Simulation summary

compound  symmetry  system  theory  remark  result
BeMn2Se2Te  P3m1  -  MACE-MPA-0 (machine-learned potential)  not the ground state  G_VRH 18.46 GPa; VRH Young's modulus 48.98 GPa; elastic constant C11 76.88 GPa; elastic constant C12 34.21 GPa; elastic constant C13 29.98 GPa; elastic constant C33 81.27 GPa
NbRuIr2  P4/mmm  -  optB88-vdW  doubtful: differences from other cells or methods may come from unequal k-meshes, smearings or other settings  G_VRH 170.8 GPa; VRH Young's modulus 432.6 GPa; elastic constant C11 452.9 GPa; elastic constant C12 236.5 GPa; elastic constant C13 232.4 GPa; elastic constant C33 464.4 GPa
Y4Ni4Ga  C2/m  -  SevenNet-0 (machine-learned potential)  -  G_VRH 14.65 GPa; VRH Young's modulus 41.54 GPa; Poisson's ratio ν_H in the Hill approximation 0.418; polycrystalline longitudinal elastic wave velocity v_l 4.070 km s⁻¹; shear sound speed (polycrystalline) 1.529 km s⁻¹; elastic-constant Debye temperature T_D 192.1 K
Ni2Se3  R-3  -  PET-OMat-S (machine-learned potential)  -  G_VRH 33.47 GPa; VRH Young's modulus 86.57 GPa; elastic constant C11 145.1 GPa; elastic constant C12 63.00 GPa; elastic constant C13 44.15 GPa; elastic constant C33 76.56 GPa
ZrTaNi2Si4  P4mm  -  PET-OMat-S (machine-learned potential)  -  G_VRH 88.61 GPa; VRH Young's modulus 222.9 GPa; elastic constant C11 249.4 GPa; elastic constant C12 125.2 GPa; elastic constant C13 106.3 GPa; elastic constant C33 213.6 GPa
HfMoSe3Te  P3m1  -  r2SCAN+rVV10  -  G_VRH 27.43 GPa; VRH Young's modulus 65.86 GPa; elastic constant C11 121.7 GPa; elastic constant C12 18.47 GPa; elastic constant C13 13.16 GPa; elastic constant C33 40.77 GPa
CoP2O6 (cobalt metaphosphate)  P-31m  -  SevenNet-l3i5 (machine-learned potential)  not the ground state  G_VRH 73.98 GPa; VRH Young's modulus 192.5 GPa; elastic constant C11 412.1 GPa; elastic constant C12 166.9 GPa; elastic constant C13 41.67 GPa; elastic constant C33 232.1 GPa
CaIn3  Pm-3m  in the CaPb3 lattice  r²SCAN  -  G_VRH 12.17 GPa; VRH Young's modulus 30.57 GPa; elastic constant C11 35.99 GPa; elastic constant C12 13.32 GPa; elastic constant C44 12.76 GPa; Poisson's ratio ν_H in the Hill approximation 0.256
HgZnSeTe  P3m1  -  Stillinger-Weber (force field)  -  G_VRH 19.14 GPa; VRH Young's modulus 51.25 GPa; elastic constant C11 76.59 GPa; elastic constant C12 40.52 GPa; elastic constant C13 38.94 GPa; elastic constant C33 88.34 GPa
Na2Sb2TeSe3  P1  -  PET-OMat-S+D3(BJ) (machine-learned potential)  -  G_VRH 16.24 GPa; VRH Young's modulus 40.10 GPa; Poisson's ratio ν_H in the Hill approximation 0.234; polycrystalline longitudinal elastic wave velocity v_l 3.060 km s⁻¹; shear sound speed (polycrystalline) 1.802 km s⁻¹; elastic-constant Debye temperature T_D 197.8 K
Y2As  P4/nmm  -  PET-MAD-S 1.6 (machine-learned potential)  -  G_VRH 43.82 GPa; VRH Young's modulus 106.9 GPa; elastic constant C11 105.9 GPa; elastic constant C12 41.77 GPa; elastic constant C13 32.28 GPa; elastic constant C33 153.9 GPa
HfVPtS6  Cm  -  rVV10  -  G_VRH 23.79 GPa; VRH Young's modulus 60.01 GPa; largest single-site spin moment (m_max) 1.033 μ_B; Poisson's ratio ν_H in the Hill approximation 0.261
SbAl3N4  Cm  -  PET-OMat-S (machine-learned potential)  -  G_VRH 29.47 GPa; VRH Young's modulus 77.25 GPa; Poisson's ratio ν_H in the Hill approximation 0.311; polycrystalline longitudinal elastic wave velocity v_l 5.409 km s⁻¹; shear sound speed (polycrystalline) 2.835 km s⁻¹; elastic-constant Debye temperature T_D 385.8 K
V2O5 (vanadia)  P-1  -  HSE06+D3(BJ)  -  G_VRH 29.95 GPa; VRH Young's modulus 78.33 GPa; Poisson's ratio ν_H in the Hill approximation 0.307; polycrystalline longitudinal elastic wave velocity v_l 5.651 km s⁻¹; shear sound speed (polycrystalline) 2.979 km s⁻¹; elastic-constant Debye temperature T_D 424.1 K
Hf3NbC2N2  R-3m  -  PET-OMat-S (machine-learned potential)  -  G_VRH 152.9 GPa; VRH Young's modulus 382.5 GPa; elastic constant C11 449.5 GPa; elastic constant C12 140.2 GPa; elastic constant C13 174.2 GPa; elastic constant C33 424.9 GPa
Al8P5Bi3  Amm2  -  PET-OMat-S (machine-learned potential)  -  G_VRH 32.27 GPa; VRH Young's modulus 82.15 GPa; Poisson's ratio ν_H in the Hill approximation 0.273; polycrystalline longitudinal elastic wave velocity v_l 4.981 km s⁻¹; shear sound speed (polycrystalline) 2.784 km s⁻¹; elastic-constant Debye temperature T_D 316.1 K
Na2NbVS4  P-6m2  -  SevenNet-0 (machine-learned potential)  -  G_VRH 33.55 GPa; VRH Young's modulus 84.53 GPa; elastic constant C11 106.9 GPa; elastic constant C12 44.34 GPa; elastic constant C13 25.30 GPa; elastic constant C33 124.1 GPa
VRuPd2  P4/mmm  in the VRuCo2 lattice  PET-OMat-S (machine-learned potential)  -  G_VRH 211.4 GPa; VRH Young's modulus 558.6 GPa; elastic constant C11 683.2 GPa; elastic constant C12 429.9 GPa; elastic constant C13 430.0 GPa; elastic constant C33 730.9 GPa
Cr2HfTaC2N2  C2/m  -  SevenNet-0 (machine-learned potential)  -  G_VRH 75.04 GPa; VRH Young's modulus 199.9 GPa; Poisson's ratio ν_H in the Hill approximation 0.332; polycrystalline longitudinal elastic wave velocity v_l 5.293 km s⁻¹; shear sound speed (polycrystalline) 2.657 km s⁻¹; elastic-constant Debye temperature T_D 410.9 K
NaCaTlSn  F-43m  -  rev-vdW-DF2  -  G_VRH 23.14 GPa; VRH Young's modulus 55.82 GPa; elastic constant C11 60.56 GPa; elastic constant C12 17.19 GPa; elastic constant C44 24.17 GPa
Hf6Bi2P  P-62m  -  MACE-MPA-0 (machine-learned potential)  -  G_VRH 64.01 GPa; VRH Young's modulus 165.7 GPa; elastic constant C11 218.0 GPa; elastic constant C12 109.0 GPa; elastic constant C13 99.01 GPa; elastic constant C33 169.7 GPa
SrRh2SiGe  P4/nmm  -  PBEsol  -  G_VRH 47.16 GPa; VRH Young's modulus 125.9 GPa; energy per atom referenced to the Cm structure 78.03 meV per atom; Poisson's ratio ν_H in the Hill approximation 0.335; polycrystalline longitudinal elastic wave velocity v_l 5.074 km s⁻¹; shear sound speed (polycrystalline) 2.526 km s⁻¹
V2Pt3Zn  P4/mmm  -  PET-OMat-S (machine-learned potential)  -  G_VRH 98.47 GPa; VRH Young's modulus 254.6 GPa; elastic constant C11 409.0 GPa; elastic constant C12 81.29 GPa; elastic constant C13 141.2 GPa; elastic constant C33 303.3 GPa
Ti4RuPt  P4/mmm  -  MACE-MPA-0 (machine-learned potential)  -  G_VRH 69.35 GPa; VRH Young's modulus 184.5 GPa; elastic constant C11 286.1 GPa; elastic constant C12 125.7 GPa; elastic constant C13 136.3 GPa; elastic constant C33 258.5 GPa